First-principles data

## WTi5C3N3 [P4mm]
HSE06 results
energy of formation: -1.23 eV per atom

## Mg2Pt [I4/mcm, tetragonal]
r²SCAN results
resistivity from phonons at 300 K (in the basal plane): 8.456 μΩ cm
resistivity from phonons at 300 K (along c): 14.83 μΩ cm
electron-phonon coupling constant λ: 0.191
electrons' mean free path at 300 K: 18.83 nm

## Mo6B3C [Amm2, orthorhombic], biaxially strained by -0.5% in the (001) plane
OFR2 results
density of states within about 0.2 eV of the Fermi level: 0.511 states/eV per atom
energy relative to the unstrained cell: 0.746 meV/atom
mean in-plane stress, positive in tension: -2.046 GPa

## Y2LuF3Br6 [C2/m]
SCAN+rVV10 results
mean electron mass: 0.71 electron masses